Computed values

gaseous TiH(iPr)3, name: hydridotriisopropyltitanium / r2SCAN-D4//ωB97X-D3(BJ) (remark: not checked against measurements) / vertical ionization energy: 7.75 eV / adiabatic ionization energy (the cation is rearranged): 5.70 eV / vertical electron affinity: 0.20 eV / adiabatic electron affinity: 0.63 eV / anion vertical detachment energy: 0.83 eV
gaseous Mo(CO)5(SMe2), name: pentacarbonyl(dimethyl sulfide)molybdenum / ωB97M-V//ωB97X-D3(BJ) (remark: not checked against measurements) / vertical ionization energy: 7.46 eV / vertical electron affinity: 0.02 eV / adiabatic electron affinity (the anion is in loosely held pieces): 0.67 eV / anion vertical detachment energy (the anion is in loosely held pieces): 2.20 eV
gaseous MnEt(CO)5, name: pentacarbonyl(ethyl)manganese / r2SCAN-D4//ωB97X-D3(BJ) (remark: not checked against measurements; the double hybrid and the other functionals disagree) / vertical ionization energy: 8.73 eV / adiabatic ionization energy: 8.18 eV
gaseous SbMe2(OSiMe3), name: dimethyl(trimethylsiloxo)antimony / r2SCAN-D4//ωB97X-D3(BJ) (remark: not checked against measurements) / vertical ionization energy: 8.17 eV / adiabatic ionization energy: 7.84 eV
gaseous VCl3(NiPr2), name: trichloro(diisopropylamido)vanadium / r2SCAN-D4//ωB97X-D3(BJ) (remark: not checked against measurements) / vertical ionization energy: 7.73 eV / vertical electron affinity: 1.91 eV / adiabatic electron affinity: 2.44 eV / anion vertical detachment energy: 2.70 eV
gaseous Si2Br6, name: hexabromodisilane / CCSD(T)//ωB97X-D3(BJ) / vertical ionization energy: 10.01 eV / adiabatic ionization energy: 9.43 eV
gaseous Nb(SiMe3)Cl4, name: tetrachloro(trimethylsilyl)niobium / r2SCAN-D4//ωB97X-D3(BJ) (remark: not checked against measurements) / vertical ionization energy: 8.43 eV / adiabatic ionization energy (the cation is rearranged): 6.76 eV / vertical electron affinity: 1.93 eV / adiabatic electron affinity: 2.47 eV / anion vertical detachment energy: 2.76 eV
gaseous MnCp(CO)(PF3), name: carbonyl(cyclopentadienyl)(trifluorophosphine)manganese / B2GP-PLYP-D3(BJ)//ωB97X-D3(BJ) (remark: not checked against measurements; a ground state's spin is unsure; spin-contaminated) / vertical ionization energy: 7.30 eV / adiabatic ionization energy: 7.02 eV / vertical electron affinity: 0.77 eV / adiabatic electron affinity: 1.45 eV
gaseous TiCl3(dmae), name: trichloro(2-dimethylaminoethoxo)titanium / PBE0-D3(BJ)//ωB97X-D3(BJ) (remark: not checked against measurements) / vertical ionization energy: 9.78 eV / adiabatic ionization energy (the cation is rearranged): 7.99 eV / vertical electron affinity: 1.50 eV / adiabatic electron affinity: 2.08 eV / anion vertical detachment energy: 2.51 eV
gaseous ScH(tBu)2, name: bis(tert-butyl)hydridoscandium / r2SCAN-D4//ωB97X-D3(BJ) (remark: not checked against measurements) / vertical ionization energy: 6.94 eV / adiabatic ionization energy: 6.45 eV / adiabatic electron affinity (the anion is rearranged): 0.56 eV / anion vertical detachment energy (the anion is rearranged): 0.93 eV
gaseous LaH(NEtMe)2, name: bis(ethylmethylamido)hydridolanthanum / r2SCAN-D4//ωB97X-D3(BJ) (remark: not checked against measurements) / vertical ionization energy: 6.81 eV / adiabatic ionization energy: 6.47 eV / vertical electron affinity: 0.43 eV / adiabatic electron affinity: 0.51 eV / anion vertical detachment energy: 0.62 eV
gaseous GeCl3(NCO), name: trichloro(isocyanato)germane / CCSD(T)//ωB97X-D3(BJ) (remark: not checked against measurements) / vertical ionization energy: 11.65 eV / adiabatic ionization energy: 11.10 eV / vertical electron affinity: 0.40 eV / adiabatic electron affinity: 1.78 eV / anion vertical detachment energy: 3.61 eV
gaseous NiH(dmamp), name: (1-dimethylamino-2-methyl-2-propoxo)hydridonickel / B2GP-PLYP-D3(BJ)//ωB97X-D3(BJ) (remark: not checked against measurements) / vertical ionization energy: 8.67 eV / vertical electron affinity: 1.04 eV / adiabatic electron affinity: 1.35 eV
gaseous PGMEA, name: 1-methoxy-2-propyl acetate / CCSD(T)//ωB97X-D3(BJ) / vertical ionization energy: 10.11 eV
gaseous LaH(OEt)2, name: diethoxohydridolanthanum / CCSD(T)//ωB97X-D3(BJ) (remark: not checked against measurements) / vertical ionization energy: 8.12 eV / adiabatic ionization energy (the cation is rearranged): 6.79 eV / vertical electron affinity: 0.50 eV / adiabatic electron affinity: 0.58 eV / anion vertical detachment energy: 0.68 eV
gaseous YCl2(NiPr2), name: dichloro(diisopropylamido)yttrium / B2GP-PLYP-D3(BJ)//ωB97X-D3(BJ) (remark: not checked against measurements) / vertical ionization energy: 7.99 eV / adiabatic ionization energy: 7.54 eV / adiabatic electron affinity (the anion is rearranged): 0.85 eV / anion vertical detachment energy (the anion is rearranged): 1.21 eV
gaseous CoCp(CO)(SMe2), name: carbonyl(cyclopentadienyl)(dimethyl sulfide)cobalt / B2GP-PLYP-D3(BJ)//ωB97X-D3(BJ) (remark: not checked against measurements; the double hybrid and the other functionals disagree; a ground state's spin is unsure; an electronic state is unsure) / vertical ionization energy: 7.08 eV
gaseous Y(vinyl)3, name: trivinylyttrium / CCSD(T)//ωB97X-D3(BJ) (remark: not checked against measurements) / vertical ionization energy: 8.80 eV / adiabatic ionization energy (the cation is rearranged): 5.28 eV / adiabatic electron affinity: 0.41 eV / anion vertical detachment energy: 0.84 eV
gaseous V(NtBu)Cl3, name: (tert-butylimido)trichlorovanadium / r2SCAN-D4//ωB97X-D3(BJ) (remark: not checked against measurements; the double hybrid and the other functionals disagree) / vertical ionization energy: 9.60 eV / adiabatic electron affinity: 2.43 eV / anion vertical detachment energy: 2.84 eV
gaseous SiMe3(OAc), name: (acetato)trimethylsilane / CCSD(T)//ωB97X-D3(BJ) (remark: not checked against measurements) / vertical ionization energy: 10.29 eV / adiabatic ionization energy: 9.04 eV
gaseous AlMe2(acac), name: (acetylacetonato)dimethylaluminium / CCSD(T)//ωB97X-D3(BJ) (remark: not checked against measurements) / vertical ionization energy: 8.79 eV / adiabatic ionization energy: 8.10 eV / vertical electron affinity: 0.29 eV
gaseous CrF5, name: chromium pentafluoride / r2SCAN-D4//ωB97X-D3(BJ) (remark: not checked against measurements; this method's vertical and adiabatic electronic energies are in an impossible order, so at least one is poor) / vertical ionization energy: 12.00 eV
gaseous MgCp(vinyl), name: (cyclopentadienyl)(vinyl)magnesium / B2GP-PLYP-D3(BJ)//ωB97X-D3(BJ) (remark: not checked against measurements) / vertical ionization energy: 8.88 eV / adiabatic ionization energy: 8.18 eV
gaseous TeCl(NEt2), name: chloro(diethylamido)tellurium / ωB97M-V//ωB97X-D3(BJ) (remark: not checked against measurements) / vertical ionization energy: 8.15 eV / vertical electron affinity: 0.18 eV / adiabatic electron affinity: 1.49 eV
gaseous Ru(vtms)(CO)4, name: tetracarbonyl(vinyltrimethylsilane)ruthenium / ωB97M-V//ωB97X-D3(BJ) (remark: not checked against measurements) / vertical ionization energy: 7.97 eV / adiabatic ionization energy: 7.13 eV / adiabatic electron affinity: 0.62 eV / anion vertical detachment energy: 1.75 eV
gaseous Ti(OtBu)4, name: tetrakis(tert-butoxo)titanium / ωB97M-V//ωB97X-D3(BJ) (remark: not checked against measurements) / vertical ionization energy: 9.07 eV / adiabatic ionization energy: 8.36 eV / adiabatic electron affinity: 0.64 eV / anion vertical detachment energy: 1.40 eV
gaseous Ni(CO)2(N2), name: dicarbonyl(dinitrogen)nickel / ωB97M-V//ωB97X-D3(BJ) (remark: not checked against measurements; unsure, as CCSD(T) disagrees; the double hybrid and the other functionals disagree) / vertical ionization energy: 7.83 eV
gaseous P(iPr)3, name: triisopropylphosphine / r2SCAN-D4//ωB97X-D3(BJ) (remark: this method's mean absolute error is over its lab check's limit) / vertical ionization energy: 7.65 eV
gaseous Ni(allyl)(hfac), name: (allyl)(hexafluoroacetylacetonato)nickel / B2GP-PLYP-D3(BJ)//ωB97X-D3(BJ) (remark: not checked against measurements; the double hybrid and the other functionals disagree; spin-contaminated) / vertical ionization energy: 8.91 eV
gaseous CoCp(CO)(CNMe), name: carbonyl(cyclopentadienyl)(methyl isocyanide)cobalt / ωB97M-V//ωB97X-D3(BJ) (remark: the double hybrid and the other functionals disagree) / vertical ionization energy: 6.28 eV
gaseous V(NtBu)F3, name: (tert-butylimido)trifluorovanadium / PBE0-D3(BJ)//ωB97X-D3(BJ) (remark: not checked against measurements; the double hybrid and the other functionals disagree) / vertical ionization energy: 10.41 eV
gaseous CoCp(SMe2), name: (cyclopentadienyl)(dimethyl sulfide)cobalt / r2SCAN-D4//ωB97X-D3(BJ) (remark: not checked against measurements) / vertical ionization energy: 6.04 eV / adiabatic ionization energy: 5.99 eV